formula	symmetry	method	cell volume per atom [A^3/atom]
Sr$_{2}$ScCrAsO$_{3}$	P4/nmm, no. 129	r2SCAN	16.7
La$_{4}$CuP$_{4}$O	Cm, no. 8	r2SCAN+rVV10	23.1
InTa2N2	P-3	r2SCAN	14.2
CoMnFeCrN$_{4}$	P3m1, no. 156	r2SCAN	9.3